Calculations on a short-circuited W(110)/Hf₀.₅Zr₀.₅O₂(001)/W(110) capacitor with a polar Pca2_1 film (8 cation planes thick, ordered alloy, bcc W strained to fit the film, abrupt single-domain model, polarization counted from cubic fluorite, with Ta in place of all the outermost cations and 1/2 O added for each outermost cation at its top interface, at the bottom electrode) with PBEsol with a finer k-mesh on r²SCAN+rVV10 geometries (remark: the same calculation in r2SCAN+rVV10 missed its lab check; includes any change in the interface's bonding) yield a change in the electron barrier on polarization switching (pointing away from the electrode minus toward it) of -0.39 eV.
Calculations on an ordered monolayer of the thiol C11H24S (R-SH → RS* + ½ H2, R = undecyl) on bare Co(0001) with optB88-vdW on rev-vdW-DF2 geometries (remark: this kind of calculation missed its lab check) yield a packing density with the lowest energy per molecule (out of 3.81, 4.76 and 5.44) of 5.44 molecules/nm².
With r2SCAN meta-GGA, we obtain for the nearest metal to an H on metal at an O vacancy holding one H (charge -1; with two electrons trapped on metals) in In-Ga-Zn oxide (amorphous, 5:1:6 metal atomic ratio) (remark: such values missed their lab check; a learned potential made the glass; most sites may ionize in a larger cell; some sites include a lasting rearrangement of the glass; most sites are probably less stable than at charge +1) a size of the quadrupole coupling C_Q of ⁶⁷Zn (mean over 4 sites where that is Zn) of 18.8 MHz, a size of the quadrupole coupling C_Q of ⁶⁷Zn (lowest of 4 sites where that is Zn) of 12.0 MHz, a size of the quadrupole coupling C_Q of ⁶⁷Zn (highest of 4 sites where that is Zn) of 24.1 MHz and a scatter (1σ) of the size of the quadrupole coupling C_Q of ⁶⁷Zn (over 4 sites where that is Zn) of 5.0 MHz.
Calculations on the reaction Si-OH + HF → Si-F + H2O of one molecule with one Si-OH bond in SiO₂ glass with six Si atoms per OH group (represented by Si₃₆O₇₅H₆) (at one 1.62 Å bond picked for a low transition state, with the attacked Si bonded to 4 O, and the leaving O to 1 H and 1 Si at an angle of 122° to the bond) with r²SCAN on r²SCAN+rVV10 geometries (remark: not checked against measurements; the glass is a bond-switching model; counted from a lower form of the glass) yield an energy of the molecule beside the bond before it reacts (relative to the free gas and the empty glass) of -0.40 eV.
Calculations on a Zn atom (bonded to 4 O; 3.75 Å from the defect) at an O vacancy (charge 0; the missing O was bonded to 2 In, 1 Ga and 1 Zn; nearest metals Ga at 1.5 Å, In at 1.9 Å, Zn at 2.0 Å, In at 2.6 Å and Ga at 3.0 Å) in In-Ga-Zn oxide (amorphous, 3:1:2 metal atomic ratio) with HSE06 on r²SCAN geometries (remark: such values missed their lab check; a learned potential made the glass) yield a quadrupole coupling C_Q of ⁶⁷Zn of -13.7 MHz.
With LAK on r²SCAN geometries, we obtain for an In atom (bonded to 5 O; to 6 O without the defect; 3.15 Å from the defect) at interstitial H (charge -1; as H on metal; nearest metals In at 1.8 Å, In at 2.1 Å, In at 2.9 Å, In at 2.9 Å and In at 3.2 Å) in amorphous In-Ga-Zn oxide (In:Ga:Zn = 10:1:1) (remark: such values missed their lab check, which had only other elements; a learned potential made the glass; usually not the lowest form at this charge) a quadrupole coupling C_Q of ¹¹⁵In of 107 MHz.
With transition-state theory on CCSD(T)//PBE0-D3(BJ), we obtain for the gas-phase reaction ZrCl3(OtBu) → ZrCl3(OH) + Me2C=CH2 (remark: not checked against measurements) a log10 of the high-pressure rate constant in s⁻¹ (200 °C) of -9.0, a log10 of the high-pressure rate constant in s⁻¹ (300 °C) of -5.0 and a log10 of the high-pressure rate constant in s⁻¹ (400 °C) of -2.1.
With rev-vdW-DF2, we obtain for the reaction CH3C(CH)CH* → CH3CCH* + CH* on W(110) (remark: not checked against measurements) a reaction energy (each species adsorbed separately) of -1.55 eV.
With HSE06 (relaxed in HSE06), we obtain for hydrogen interstitial defect in amorphous In-Ga-Zn oxide of metal composition In:Ga:Zn = 1:2:1 (171-atom sample no. 4) (remark: a learned potential made the glass; not checked against measurements; the RPA puts such levels lower in energy) a transition level below conduction band (+1/-1, between each charge's most stable site, counting only the hydride at -1) of -0.89 eV and a transition level below conduction band (+1/-1, between each charge's most stable site) of -0.67 eV.
With ωB97M(2)//PBE0-D3(BJ), we obtain for the gas-phase reaction [SiMe2]2 → 2 SiMe2 (remark: not checked against measurements) a dissociation enthalpy at 298 K of 213.8 kJ/mol.
Calculations on the gas-phase dissociative ionization e⁻ + GaEtCl2 → GaEtCl⁺ + Cl + 2 e⁻ with r²SCAN-D4//ωB97X-D3(BJ) (remark: not checked against measurements) yield a thermochemical threshold energy at 0 K of 11.27 eV.
With PBE0-D3(BJ)//ωB97X-D3(BJ), we obtain for the gas-phase dissociation SiEtCl2 → SiCl2 + C2H5 (remark: not checked against measurements) a bond dissociation energy at 0 K of 2.00 eV.
Calculations on SiH₄ adsorbed on the Si-terminated TiSi(210) surface (b < c < a) with rev-vdW-DF2 yield a shortest bond from adsorbate Si to surface Ti of 2.68 Å, a shortest bond from adsorbate Si to surface Si of 2.88 Å, a shortest bond from adsorbate H to surface Ti of 1.85 Å and a longest Si-H bond length within the adsorbate of 1.64 Å.
With ωB97M-V//ωB97X-D3(BJ), we obtain for gaseous Mo(MeCp)(CO)⁻ (triplet, anion of: carbonyl(methylcyclopentadienyl)molybdenum) (remark: the singlet is spin-contaminated, so the true gap may differ much; a ground state's spin is unsure) an electronic energy of the singlet relative to the triplet of 0.02 eV.
With r2SCAN meta-GGA, we obtain for a Ga atom (bonded to 5 O; 3.11 Å from the defect) at an O vacancy holding two H (charge 0; as two H on metals; the missing O was bonded to 1 In and 2 Ga; nearest metals Ga at 1.8 Å, In at 2.1 Å, Ga at 2.5 Å, Zn at 3.3 Å and Ga at 3.4 Å) in In-Ga-Zn oxide (amorphous, 2:3:1 metal atomic ratio) (remark: such values missed their lab check; a learned potential made the glass) a quadrupole coupling C_Q of ⁷¹Ga of -21.3 MHz and a field-gradient asymmetry η of 0.34.
With r²SCAN+rVV10, we obtain for the reaction [C2H3O2]* + Mo(C6H6)2 → [C2H3O2]Mo(C6H6)* + C6H6 at a full inhibitor layer of acetic acid (bound by AcOH → C2H3O2* + ½ H2; 5.6 per nm²), less one molecule per cell, on bare TiN(100) (1.78 nm² cell) (remark: not checked against measurements; a structure isn't fully relaxed; from a constrained structure, not a true saddle) a transition-state energy (relative to the separated reactants) of 2.60 eV.
With rev-vdW-DF2 on r²SCAN+rVV10 geometries, we obtain for one Ar atom in hydrogenated amorphous carbon (a-C:H, 36 at.% H, C₉₆H₅₄ cell) (at one cell's bottleneck, centred 1.46 Å from the nearest atom of the undisturbed glass, closest contact Ar to H 1.93 Å) (remark: not checked against measurements; the glass is a bond-switching model) a barrier to permeation (highest point of the easiest path through the glass, relative to the free gas) of 3.08 eV and a barrier to diffusion (highest point of the easiest path through the glass, relative to the lowest site) of 3.35 eV.
Calculations on the recoil ejection of SiCl from the surface of initially bare Si(100), with buckled dimers (p(2×2)), then modified (added HCl: 3.4 per nm²) (kick along the outward normal to the group SiCl as a whole, which has 3 Si-Si bonds to the surface and whose Si lies 1.95 Å below the highest atom, 1.18 nm² cell at 0 K, one trajectory after a recoil of 10.13 eV) with r²SCAN molecular dynamics yield a rise of the SiCl (at 111.53 fs) of 3.51 Å and a rise of the SiCl (at 142.33 fs) of 4.02 Å.
With r²SCAN+rVV10, we obtain for Hf₀.₅Zr₀.₅O₂:Mg (Pca2₁, 3.12% cation-site substitution, 1.56% of O sites vacant for charge balance) ((111) film at 0% biaxial strain, one quasi-random Zr16Hf15MgO63 cell, uniform polarization reversal with the polar and spacer layers swapping roles) (remark: not checked against measurements) a switching barrier of 57.8 meV per formula unit, an energy of the reversed state relative to the start, with the dopants left in place of 18.0 meV per formula unit, a spontaneous polarization (half the charge switched along c) of 50.4 μC/cm² and a spontaneous polarization (normal to the film) of 29.4 μC/cm².
With DD-PBE0 + transition-state theory with r²SCAN prefactors, we obtain for two H atoms trapped in an O vacancy in low-density amorphous InGaZnO₄ (ρ = 5.24 g/cm³) (mean over sites) (remark: a learned potential made the glass; not checked against measurements) a log10 of the lowest-barrier hop's rate per second (charge 0, H moves among the metals, at 100 °C) of 2.4, a log10 of the lowest-barrier hop's rate per second (charge 0, H moves among the metals, at 250 °C) of 5.4 and a log10 of the lowest-barrier hop's rate per second (charge 0, H moves among the metals, at 400 °C) of 7.1.
Calculations on the gas-phase reaction Zn(NHtBu)2 → Zn(NH2)(NHtBu) + Me2C=CH2 with transition-state theory on ωB97M(2)//PBE0-D3(BJ) (remark: not checked against measurements) yield a log10 of the high-pressure rate constant in s⁻¹ (200 °C) of -17.1, a log10 of the high-pressure rate constant in s⁻¹ (300 °C) of -11.7 and a log10 of the high-pressure rate constant in s⁻¹ (400 °C) of -8.0.
Calculations on the reaction O-H* + Hf(NMe2)4 → O-Hf(NMe2)3* + HNMe2 (Hf(NMe2)4 = tetrakis(dimethylamido)hafnium) at a full inhibitor layer of 2,2,6,6-tetramethyl-3,5-heptanedione (enol) (bound by Hthd + OH* → C11H19O2* + H2O; 1.4 per nm²) on amorphous SiO₂ with 4.1 OH/nm² (1.45 nm² cell, gas at 10 Pa) with transition-state theory on optB88-vdW//r²SCAN+rVV10 (remark: not checked against measurements; from a constrained structure, not a true saddle; one patch of a glass that a learned potential made; the reference layer relaxed to a lower form; the slab has a lower form; with estimated vibrations) yield a log10 of the net rate per site in s⁻¹, ignoring competing reactions (150 °C) of -6.8, a log10 of the net rate per site in s⁻¹, ignoring competing reactions (250 °C) of -6.5 and a log10 of the net rate per site in s⁻¹, ignoring competing reactions (350 °C) of -6.3.
With rev-vdW-DF2, we obtain for the reaction between adsorbed Ti(CH₃)₂ and adsorbed H giving adsorbed Ti(CH₃) and adsorbed CH₄ on Si-terminated C49-TiSi₂(021) (indexed with a < c < b) (remark: this method missed its lab check; a bond is so stretched that an adsorbate may be little more than its pieces; the barrier may be far too high, as the path may not begin at the reactant's lowest pose; the path may not begin at the reactant's pose) an activation barrier from the separately adsorbed reactants of 1.11 eV.
With ωB97M-V//PBE0-D3(BJ), we obtain for the gas-phase reaction W(NtBu)2(OH)2 → W(NtBu)2(OH) + OH (remark: not checked against measurements) a bond dissociation enthalpy at 298 K of 463.1 kJ/mol, a Gibbs energy of reaction at 298 K and 1 bar of 410 kJ/mol, a Gibbs energy of reaction at 500 K and 1 bar of 375 kJ/mol and a Gibbs energy of reaction at 700 K and 1 bar of 340 kJ/mol.
With r2SCAN meta-GGA, we obtain for H at the Cu(111)/TaN(0001) coincidence interface with Ta-terminated WC-type TaN (most stable interstitial site, one solute atom per 0.66 nm², matched at 4:3 surface cells, rotated by 30°, TaN strained by -0.6% and -0.6%) (remark: not checked against measurements; an idealized interface, with no sites tried inside the TaN) a segregation energy from an interstitial site in bulk Cu (negative if bound) of -0.62 eV.
Calculations on the (112̄1) twin boundary of WC (WC structure) with r2SCAN meta-GGA yield a radius of the largest interstitial hole, to the nearest nucleus of 1.84 Å.
With PBE0-D3(BJ)/SMD//B3LYP-D4 with no outer waters, we obtain for the aqueous conversion of [Sb(NO3)(OH)2(H2O)2] (distorted square pyramidal, singlet, ligand bound by 1 O) to [Sb(NO3)(OH)2(H2O)] (seesaw, singlet, ligand bound by 1 O) (balanced by liquid water; ligand, in any protonation state: nitrate) (remark: not checked against measurements) a standard Gibbs energy change at 25 °C of -20.3 kJ/mol.
With rev-vdW-DF2, we obtain for the reaction AlI* + H* → Al* + HI* on Al/Sc-terminated Al3Sc(111) (remark: this method missed its lab check; only an estimate, as no saddle converged) an activation barrier from the separately adsorbed reactants of 2.21 eV.
Calculations on AuTlSb [Pna21] (r2SCAN structure, axes c < a < b) with LAK + Boltzmann transport with a constant mean free path (remark: not checked against measurements; without dispersion, so weakly bound layers or chains may lie too far apart) yield a transverse orbital magnetoresistance Δρ/ρ (averaged over three axes, with field times mean free path at 100 T nm) of 4.3 %, a transverse orbital magnetoresistance Δρ/ρ (averaged over three axes, with field times mean free path at 1000 T nm) of 140 %, a longitudinal orbital magnetoresistance Δρ/ρ (averaged over three axes, with field times mean free path at 100 T nm) of 1.4 % and a longitudinal orbital magnetoresistance Δρ/ρ (averaged over three axes, with field times mean free path at 1000 T nm) of 15 %.
With r2SCAN meta-GGA, we obtain for an O atom (bonded to 3 Ga; 3.72 Å from the defect) at an O vacancy holding two H (charge +2; as one H on metal and a hydroxyl; the missing O was bonded to 3 Ga; nearest metals Ga at 1.8 Å, Ga at 1.9 Å, Ga at 2.2 Å, Ga at 2.8 Å and Ga at 2.9 Å) in amorphous Ga2O3 (remark: such values missed their lab check; a learned potential made the glass) a quadrupole coupling C_Q of ¹⁷O of 4.80 MHz and a field-gradient asymmetry η of 0.36.
Calculations on O in place of one Si atom 0.6 Å below the Co/Si-terminated CoSi(100) surface (O relaxes off the site) with r²SCAN+rVV10 on rescaled rev-vdW-DF2 geometries (remark: the same calculation in rev-vdW-DF2 missed its lab check on pure metals; the slab may have a lower magnetic state) yield a segregation energy (from the like site 4.4 Å deep, negative if this site is favored) of -2.22 eV.
Calculations on the reaction CH3O* → CH3* + O* on Si-terminated ZrSi2(021) (axes c < a < b) with harmonic transition-state theory on optB88-vdW//rev-vdW-DF2 (remark: the same calculation in rev-vdW-DF2 missed its lab check on barriers) yield a log10 of the forward rate constant in s⁻¹ (200 °C) of -1.8, a log10 of the forward rate constant in s⁻¹ (300 °C) of 0.8, a log10 of the forward rate constant in s⁻¹ (400 °C) of 2.7 and a log10 of the backward rate constant in s⁻¹ (300 °C, per site at unit coverages) of -11.6.